At the PBEsol+DMFT level, Co substituting for Pt in Y2PtSi3 in P6/mmm (1 in 4) shows a long-time d-shell moment in the paramagnet (maximum over sites) of 0.160 Bohr magnetons and a largest instantaneous d-shell magnetic moment of 1.379 Bohr magnetons.
According to PBEsol+DMFT, a neutral O monovacancy (VO) in trigonal Ti9In3O2 in P-3m1 (28-atom cell) has a long-time d-shell moment in the paramagnet (maximum over sites) of 0.354 Bohr magnetons and a largest instantaneous d-shell magnetic moment of 1.694 Bohr magnetons.
According to PBEsol+DMFT, tetragonal YFeC in P42/mmc has a long-time d-shell moment in the paramagnet (maximum over sites) of 1.367 Bohr magnetons and a largest instantaneous d-shell magnetic moment of 2.081 Bohr magnetons.
According to PBEsol+DMFT, the (001) surface plane of tetragonal TiMnSb in P4/nmm (6.0 Å film) has a long-time d-shell moment in the paramagnet (maximum over sites) of 0.249 Bohr magnetons, a largest instantaneous d-shell magnetic moment of 1.976 Bohr magnetons and a quasiparticle mass enhancement factor m*/mb of 1.324.
According to PBEsol+DMFT, orthorhombic Pt4NiGa in Cmmm has a long-time d-shell moment in the paramagnet (maximum over sites) of 0.389 Bohr magnetons, a largest instantaneous d-shell magnetic moment of 1.061 Bohr magnetons and a quasiparticle mass enhancement factor m*/mb of 1.469.
According to PBEsol+DMFT, YMn2Si in R3m has a long-time d-shell moment in the paramagnet (maximum over sites) of 0.554 Bohr magnetons, a largest instantaneous d-shell magnetic moment of 2.078 Bohr magnetons and a quasiparticle mass enhancement factor m*/mb of 1.426.
At the PBEsol+DMFT level, a neutral Cr-on-Al antisite in MnCrAlO4 in Imma (28-atom cell) shows a long-time d-shell moment in the paramagnet (maximum over sites) of 4.808 Bohr magnetons and a largest instantaneous d-shell magnetic moment of 4.827 Bohr magnetons.
At the PBEsol+DMFT level, substitutional Mo on the Fe site (MoFe) in L12 FePd3 in Pm-3m (1 in 8) shows a long-time d-shell moment in the paramagnet (maximum over sites) of 3.077 Bohr magnetons and a largest instantaneous d-shell magnetic moment of 3.179 Bohr magnetons.
According to PBEsol+DMFT, a neutral Fe vacancy (site 1 of 3) in Fe5Ga3 in Cmmm (32-atom cell) has a long-time d-shell moment in the paramagnet (maximum over sites) of 1.952 Bohr magnetons and a largest instantaneous d-shell magnetic moment of 2.391 Bohr magnetons.
According to PBEsol+DMFT, AlB2-type MnB2 (remark: not the ground state) has a long-time d-shell moment in the paramagnet (maximum over sites) of 1.873 Bohr magnetons and a largest instantaneous d-shell magnetic moment of 2.539 Bohr magnetons.
At the PBEsol+DMFT level, the (001) surface of Cs2VF4 in I4/mmm (21.9 Å film) (remark: not the ground state) shows a long-time d-shell moment in the paramagnet (maximum over sites) of 2.967 Bohr magnetons and a largest instantaneous d-shell magnetic moment of 3.002 Bohr magnetons.
At the PBEsol+DMFT level, rhombohedral V2CS in R-3m shows a long-time d-shell moment in the paramagnet (maximum over sites) of 0.184 Bohr magnetons and a largest instantaneous d-shell magnetic moment of 1.797 Bohr magnetons.